First-principles data

With DFT (PBEsol), we obtain for La2CoSiGe (Cm, No. 8) an average volume per atom of 22 Å³ per atom.